Q: What does ωB97M-V//ωB97X-D3(BJ) give for the gas-phase dissociation iPr → CH3CH + CH3 (parent molecule: isopropyl radical) (remark: not checked against measurements; a ground state's spin is unsure)?
A: The bond dissociation energy at 0 K is 4.23 eV.

Q: What does r2SCAN-D4//ωB97X-D3(BJ) give for the gas-phase dissociation ZnMe(NC4H8) → Zn(NC4H8) + CH3 (ligand: pyrrolidino) (remark: not checked against measurements)?
A: The bond dissociation energy at 0 K is 2.96 eV.